First-principles data

Formula, Symmetry, Case, Functional, Remark, Result
pseudocubic Si3P4, #215, -, PET-OMat-S (machine-learned potential), -, Voigt–Reuss–Hill shear modulus 56.78 GPa; Young's modulus (Voigt–Reuss–Hill average) 134.5 GPa; second-order elastic constant C11 121.6 GPa; second-order elastic constant C12 45.73 GPa; second-order elastic constant C44 74.40 GPa; Poisson's ratio νH in the Hill approximation 0.184
orthorhombic Fe3Pt2PdNi2 intermetallic, #47, -, EAM (force field), -, Voigt–Reuss–Hill shear modulus 45.28 GPa; Young's modulus (Voigt–Reuss–Hill average) 125.6 GPa; Poisson's ratio νH in the Hill approximation 0.387; vL (polycrystal) 4.313 km s⁻¹; S-wave velocity of the polycrystalline material 1.852 km s⁻¹; Debye temperature ΘD from the average sound velocity 270.0 K
tetragonal HgZn2S2Te, #119, -, Stillinger-Weber (force field), -, Voigt–Reuss–Hill shear modulus 30.49 GPa; Young's modulus (Voigt–Reuss–Hill average) 81.33 GPa; second-order elastic constant C11 137.3 GPa; second-order elastic constant C12 53.86 GPa; second-order elastic constant C13 63.60 GPa; second-order elastic constant C33 101.5 GPa
tetragonal zirconium ruthenium germanide (Zr2RuGe2), #127, -, PET-OMat-S (machine-learned potential), -, Voigt–Reuss–Hill shear modulus 90.68 GPa; Young's modulus (Voigt–Reuss–Hill average) 226.6 GPa; second-order elastic constant C11 267.9 GPa; second-order elastic constant C12 129.2 GPa; second-order elastic constant C13 89.46 GPa; second-order elastic constant C33 219.6 GPa
orthorhombic Mn5Ga6 intermetallic, #71, -, MACE-MPA-0 (machine-learned potential), -, Voigt–Reuss–Hill shear modulus 38.71 GPa; Young's modulus (Voigt–Reuss–Hill average) 101.0 GPa; Poisson's ratio νH in the Hill approximation 0.304; vL (polycrystal) 4.348 km s⁻¹; S-wave velocity of the polycrystalline material 2.307 km s⁻¹; Debye temperature ΘD from the average sound velocity 315.6 K
cubic HoGa2 intermetallic, #227, -, MACE-MPA-0 (machine-learned potential), -, Voigt–Reuss–Hill shear modulus 41.27 GPa; Young's modulus (Voigt–Reuss–Hill average) 102.5 GPa; second-order elastic constant C11 132.6 GPa; second-order elastic constant C12 32.89 GPa; second-order elastic constant C44 36.37 GPa; Poisson's ratio νH in the Hill approximation 0.242
Cd2SnSiAs4, I-42m, -, PET-MAD-S 1.6 (machine-learned potential), -, Voigt–Reuss–Hill shear modulus 28.02 GPa; Young's modulus (Voigt–Reuss–Hill average) 72.33 GPa; second-order elastic constant C11 79.05 GPa; second-order elastic constant C12 44.88 GPa; second-order elastic constant C13 45.76 GPa; second-order elastic constant C33 88.87 GPa
tetragonal BiNiPdSrSb, #129, -, PET-OMat-S (machine-learned potential), -, Voigt–Reuss–Hill shear modulus 17.80 GPa; Young's modulus (Voigt–Reuss–Hill average) 49.10 GPa; second-order elastic constant C11 103.5 GPa; second-order elastic constant C12 44.09 GPa; second-order elastic constant C13 53.07 GPa; second-order elastic constant C33 103.4 GPa
cubic barium uranium copper sulfide (Ba2UCuS6), #225, -, SevenNet-l3i5 (machine-learned potential), -, Voigt–Reuss–Hill shear modulus 15.87 GPa; Young's modulus (Voigt–Reuss–Hill average) 43.98 GPa; second-order elastic constant C11 81.87 GPa; second-order elastic constant C12 55.03 GPa; second-order elastic constant C44 17.76 GPa; Poisson's ratio νH in the Hill approximation 0.385
tetragonal niobium molybdenum carbide (Nb3MoC4), #139, using the Zr3MoC4 cell parameters, PET-MAD-S 1.6 (machine-learned potential), -, Voigt–Reuss–Hill shear modulus 125.5 GPa; Young's modulus (Voigt–Reuss–Hill average) 315.4 GPa; second-order elastic constant C11 421.6 GPa; second-order elastic constant C12 112.0 GPa; second-order elastic constant C13 111.1 GPa; second-order elastic constant C33 429.7 GPa
Cs2KCoC6N6, Fm-3m, -, PET-OMat-S (machine-learned potential), -, Voigt–Reuss–Hill shear modulus 6.74 GPa; Young's modulus (Voigt–Reuss–Hill average) 17.96 GPa; second-order elastic constant C11 44.42 GPa; second-order elastic constant C12 4.70 GPa; second-order elastic constant C44 2.59 GPa; Poisson's ratio νH in the Hill approximation 0.333
tetragonal Ag8Co intermetallic, #139, -, EAM (force field), not the ground state, Voigt–Reuss–Hill shear modulus 36.66 GPa; Young's modulus (Voigt–Reuss–Hill average) 99.18 GPa; second-order elastic constant C11 171.2 GPa; second-order elastic constant C12 64.70 GPa; second-order elastic constant C13 99.61 GPa; second-order elastic constant C33 140.8 GPa
monoclinic rubidium zinc bromide (RbZn2Br5), #5, -, PET-MAD-S 1.6 (machine-learned potential), -, Voigt–Reuss–Hill shear modulus 4.74 GPa; Young's modulus (Voigt–Reuss–Hill average) 12.35 GPa; Poisson's ratio νH in the Hill approximation 0.302; vL (polycrystal) 2.069 km s⁻¹; S-wave velocity of the polycrystalline material 1.103 km s⁻¹; Debye temperature ΘD from the average sound velocity 114.6 K
monoclinic YIrIn intermetallic, #12, using the YCoIn cell parameters, PET-OMat-S (machine-learned potential), -, Voigt–Reuss–Hill shear modulus 43.96 GPa; Young's modulus (Voigt–Reuss–Hill average) 118.2 GPa; Poisson's ratio νH in the Hill approximation 0.345; vL (polycrystal) 4.216 km s⁻¹; S-wave velocity of the polycrystalline material 2.051 km s⁻¹; Debye temperature ΘD from the average sound velocity 248.8 K
orthorhombic tin iron hydride (SnFeH), #51, -, DFT-PBEsol, -, Voigt–Reuss–Hill shear modulus 53.42 GPa; Young's modulus (Voigt–Reuss–Hill average) 139.6 GPa; Poisson's ratio νH in the Hill approximation 0.307; vL (polycrystal) 4.761 km s⁻¹; S-wave velocity of the polycrystalline material 2.514 km s⁻¹; Debye temperature ΘD from the average sound velocity 370.7 K
trigonal indium gallium aluminum nitride (InGa2Al3N6), #156, -, PET-OMat-S (machine-learned potential), -, Voigt–Reuss–Hill shear modulus 103.1 GPa; Young's modulus (Voigt–Reuss–Hill average) 256.9 GPa; second-order elastic constant C11 315.0 GPa; second-order elastic constant C12 106.5 GPa; second-order elastic constant C13 80.23 GPa; second-order elastic constant C33 353.8 GPa
trigonal B3Al3As2Sb4, #156, -, PET-OMAD-S (machine-learned potential), -, Voigt–Reuss–Hill shear modulus 26.87 GPa; Young's modulus (Voigt–Reuss–Hill average) 71.05 GPa; second-order elastic constant C11 86.36 GPa; second-order elastic constant C12 43.87 GPa; second-order elastic constant C13 48.68 GPa; second-order elastic constant C33 174.1 GPa
CsBaTeF, P4/nmm, -, PET-MAD-S 1.6+D3(BJ) (machine-learned potential), -, Voigt–Reuss–Hill shear modulus 13.46 GPa; Young's modulus (Voigt–Reuss–Hill average) 34.46 GPa; second-order elastic constant C11 39.67 GPa; second-order elastic constant C12 18.00 GPa; second-order elastic constant C13 17.52 GPa; second-order elastic constant C33 50.34 GPa
orthorhombic H5NCl2, #44, -, DFT (LDA), -, Voigt–Reuss–Hill shear modulus 7.11 GPa; Young's modulus (Voigt–Reuss–Hill average) 19.59 GPa; Poisson's ratio νH in the Hill approximation 0.377
Cd3HgSe4, Pmm2, -, Stillinger-Weber (force field), -, Voigt–Reuss–Hill shear modulus 27.74 GPa; Young's modulus (Voigt–Reuss–Hill average) 70.88 GPa; Poisson's ratio νH in the Hill approximation 0.277; vL (polycrystal) 3.758 km s⁻¹; S-wave velocity of the polycrystalline material 2.086 km s⁻¹; Debye temperature ΘD from the average sound velocity 228.4 K
Cs2RuCl2Br4, I4/mmm, -, SevenNet-0 (machine-learned potential), doubtful: it relaxed to a cell whose proportions differ from the given one's by over 8%, Voigt–Reuss–Hill shear modulus 2.08 GPa; Young's modulus (Voigt–Reuss–Hill average) 5.76 GPa; second-order elastic constant C11 11.00 GPa; second-order elastic constant C12 5.55 GPa; second-order elastic constant C13 7.59 GPa; second-order elastic constant C33 12.07 GPa
CaCoAgSi2, I-4m2, on the lattice of CaCoCuSi2, SevenNet-0 (machine-learned potential), -, Voigt–Reuss–Hill shear modulus 40.14 GPa; Young's modulus (Voigt–Reuss–Hill average) 111.8 GPa; second-order elastic constant C11 200.7 GPa; second-order elastic constant C12 150.0 GPa; second-order elastic constant C13 154.4 GPa; second-order elastic constant C33 258.7 GPa
tetragonal Rh2SrSiGe, #129, -, PET-MAD-S 1.6 (machine-learned potential), -, Voigt–Reuss–Hill shear modulus 43.75 GPa; Young's modulus (Voigt–Reuss–Hill average) 116.2 GPa; structural energy difference relative to the Cm form 86.99 meV per atom; Poisson's ratio νH in the Hill approximation 0.328; vL (polycrystal) 4.848 km s⁻¹; S-wave velocity of the polycrystalline material 2.455 km s⁻¹
tetragonal cesium manganese fluoride (Cs2MnF4), #139, -, DFT-HSE06, -, Voigt–Reuss–Hill shear modulus 14.57 GPa; Young's modulus (Voigt–Reuss–Hill average) 37.94 GPa; maximum site-projected spin moment 4.433 μB; Poisson's ratio νH in the Hill approximation 0.302; vL (polycrystal) 3.316 km s⁻¹; S-wave velocity of the polycrystalline material 1.767 km s⁻¹
monoclinic calcium niobium oxide (CaNb2O6), #12, -, DFT-PBEsol, -, Voigt–Reuss–Hill shear modulus 49.90 GPa; Young's modulus (Voigt–Reuss–Hill average) 128.4 GPa; Poisson's ratio νH in the Hill approximation 0.287; vL (polycrystal) 6.193 km s⁻¹; S-wave velocity of the polycrystalline material 3.385 km s⁻¹
FeCoMn4, P21/m, -, PET-OMat-S (machine-learned potential), doubtful: it relaxed to a cell whose proportions differ from the given one's by over 8%, Voigt–Reuss–Hill shear modulus 94.06 GPa; Young's modulus (Voigt–Reuss–Hill average) 225.2 GPa; Poisson's ratio νH in the Hill approximation 0.197; vL (polycrystal) 5.457 km s⁻¹; S-wave velocity of the polycrystalline material 3.352 km s⁻¹; Debye temperature ΘD from the average sound velocity 494.3 K
Ti2Te, P63/mmc, -, PET-MAD-S 1.6 (machine-learned potential), -, Voigt–Reuss–Hill shear modulus 60.83 GPa; Young's modulus (Voigt–Reuss–Hill average) 151.6 GPa; second-order elastic constant C11 154.7 GPa; second-order elastic constant C12 56.91 GPa; second-order elastic constant C13 67.74 GPa; second-order elastic constant C33 214.9 GPa
Na3Sc3Ga2N6, P-6, -, SevenNet-l3i5 (machine-learned potential), -, Voigt–Reuss–Hill shear modulus 43.25 GPa; Young's modulus (Voigt–Reuss–Hill average) 109.9 GPa; second-order elastic constant C11 111.3 GPa; second-order elastic constant C12 40.21 GPa; second-order elastic constant C13 62.44 GPa; second-order elastic constant C33 215.8 GPa
ZnSnO3, R32, on the lattice of ZnPbO3, DFT-PBEsol, -, Voigt–Reuss–Hill shear modulus 35.07 GPa; Young's modulus (Voigt–Reuss–Hill average) 95.19 GPa; second-order elastic constant C11 194.4 GPa; second-order elastic constant C12 101.6 GPa; second-order elastic constant C13 54.26 GPa
tetragonal Ir2Ni3 intermetallic, #139, -, PET-OMat-S (machine-learned potential), -, Voigt–Reuss–Hill shear modulus 110.4 GPa; Young's modulus (Voigt–Reuss–Hill average) 287.2 GPa; second-order elastic constant C11 396.5 GPa; second-order elastic constant C12 163.5 GPa; second-order elastic constant C13 196.5 GPa; second-order elastic constant C33 276.4 GPa
rhombohedral Mg2CaAs2O8, #148, -, SevenNet-0 (machine-learned potential), -, Voigt–Reuss–Hill shear modulus 31.51 GPa; Young's modulus (Voigt–Reuss–Hill average) 81.17 GPa; second-order elastic constant C11 157.9 GPa; second-order elastic constant C12 76.64 GPa; second-order elastic constant C13 34.10 GPa; second-order elastic constant C33 59.94 GPa
LaYSi2O7, C2/c, C2 order with 33% unlike pairs, SevenNet-l3i5 (machine-learned potential), -, Voigt–Reuss–Hill shear modulus 43.98 GPa; Young's modulus (Voigt–Reuss–Hill average) 118.3 GPa; highest Γ-point phonon frequency of the simulation cell 1028 cm⁻¹; total energy with respect to the C2 configuration with 100% unlike-atom pairs 17.42 meV per atom; Poisson's ratio νH in the Hill approximation 0.345; vL (polycrystal) 6.644 km s⁻¹